Calculated properties

r2SCAN gives orthorhombic SrAg (space group #62) an interband contribution to ε2 at 3 eV of 3.5 and an interband contribution to ε2 at 5 eV of 2.4.